PBEsol run on (101)-oriented alpha-cristobalite SiO₂ with 4.9 Q3 Si-OH surface sites per nm², band of the Si-O stretch of OH bonded to Hf and Si (one mode per cell) at the reacting site before the step O-HfCl3* + H2O2 → O-HfCl2(OOH)* + HCl (earlier: HfCl4 binds at O-H and loses Cl as HCl), 1.6 nm² surface cell finished: mean bond distance of the stretching bonds = 1.685 Å
r²SCAN+rVV10 run on β-Si₃N₄(0001) with NH₂ and NH coverages of 6.0 and 6.0 nm⁻², band of the Hf-N stretch of NH2 bonded to Hf (the higher in wavenumber of 2 such; one mode per cell) at the reacting site after the step N-HfCl2(NH2)* + NH3 → N-HfCl(NH2)2* + HCl (earlier: HfCl4 binds at N-H and loses Cl as HCl, then NH3 replaces the grafted group's Cl with NH2, releasing HCl), 1.5 nm² surface cell (remark: the product may have lower forms) finished: mean bond distance of the stretching bonds = 2.080 Å, Cartesian IFC between the bonded atoms in the bond direction = 13.9 eV/Å²